Calculated properties

The (10-10) surface of Au5Ga (space group P63/mcm) was studied in DFT-r2SCAN, where its γ_surf equals 0.73 J m-2.
The (331) surface of YAuTe (space group F-43m) was studied in r²SCAN+rVV10, where its γ_surf equals 0.56 J m-2.
Within r²SCAN+rVV10, the (101) surface of LaSb2 (space group I4/mmm) is found to have a γ_surf of 0.54 J m-2.
Within r²SCAN+rVV10, the (11-2) surface of InCl3 (space group C2/m) is found to have a γ_surf of 0.23 J m-2.
Within DFT-r2SCAN, the (111) surface of PaRu3B (space group Pm-3m) is found to have a γ_surf of 2.54 J m-2.
Within DFT-r2SCAN, the (331) surface of Ni2ZrSn (space group Fm-3m) (no spin) is found to have a γ_surf of 1.73 J m-2.
Within DFT-r2SCAN, the LiAlO2(110) surface (space group I-42d) is found to have a γ_surf of 1.82 J m-2.
the YPdPo(111) surface (space group F-43m) was studied in r²SCAN+rVV10, where its γ_surf equals 0.54 J m-2.
Within r²SCAN+rVV10, the Sr2CuO2Cl(0001) surface (space group R-3m) is found to have a γ_surf of 0.69 J m-2.
the ErPt(112) surface (space group Cmcm) was studied in DFT-r2SCAN, where its γ_surf equals 1.36 J m-2.
Within r²SCAN+rVV10, the (100) surface of SnBiAsTe (space group F-43m) is found to have a γ_surf of 0.41 J m-2.
Within r²SCAN+rVV10, the (210) surface of Yb2MgSi2 (space group P4/mbm) is found to have a γ_surf of 1.48 J m-2.
the CsSrY2Te4(0001) surface (space group R-3m) was studied in DFT-PBE, where its γ_surf equals 0.27 J m-2.
The (100) surface of RaCuSi (space group P213) was studied in DFT-r2SCAN, where its γ_surf equals 0.65 J m-2.
Within r²SCAN+rVV10, the MgAgAs-type YAuPb(110) surface is found to have a γ_surf of 1.35 J m-2.
Within DFT-r2SCAN, the WB2P4(20-21) surface (space group P6_3mc) (remark: may be polar) is found to have a γ_surf of 2.17 J m-2.
the CaThIr(001) surface (space group Pnma) was studied in r²SCAN+rVV10, where its γ_surf equals 1.02 J m-2.
Within DFT-r2SCAN, the Er3Pt4(14-50) surface (space group R-3) is found to have a γ_surf of 1.29 J m-2.
the RbIr2Ge2(001) surface (space group I4/mmm) (alternative slab cut) was studied in DFT-r2SCAN, where its γ_surf equals 0.55 J m-2.
Within DFT-r2SCAN, the ScBeSi(103) surface (space group I4_1md) is found to have a γ_surf of 1.76 J m-2.
Within r²SCAN+rVV10, the CsCl-type TiZn(211) surface is found to have a γ_surf of 2.37 J m-2.
Within DFT-r2SCAN, the Sc2Au(100) surface (space group Pnma) is found to have a γ_surf of 1.47 J m-2.
Within DFT-r2SCAN, the ScHf10N12(11-21) surface (space group P-31m) is found to have a γ_surf of 2.27 J m-2.
Within r²SCAN+rVV10, the AuTh2N2H(0001) surface (space group R3m) is found to have a γ_surf of 0.40 J m-2.
the Ni3Bi2S2(001) surface (space group C2/m) (spin polarization neglected) was studied in DFT-r2SCAN, where its γ_surf equals 0.25 J m-2.
the RbNaAl2Si2(001) surface (space group P4/nmm) was studied in DFT-r2SCAN, where its γ_surf equals 0.04 J m-2.
Within DFT-r2SCAN, the ThRh2Si2(105) surface (space group I4/mmm) is found to have a γ_surf of 1.70 J m-2.
Within r²SCAN+rVV10, the (0001) surface of CsHf3SnSb4 (space group P6/mmm) is found to have a γ_surf of 0.26 J m-2.
the CaF2-type PtAl2(110) surface was studied in DFT-r2SCAN, where its γ_surf equals 1.50 J m-2.
the BaSrAuSn(111) surface (space group F-43m) was studied in DFT-r2SCAN, where its γ_surf equals 0.43 J m-2.
The (0001) surface of BN (space group P-6m2) was studied in r²SCAN+D4, where its γ_surf equals 0.17 J m-2.
the K3Ir4Sn4(310) surface (space group I-43m) was studied in r²SCAN+rVV10, where its γ_surf equals 1.07 J m-2.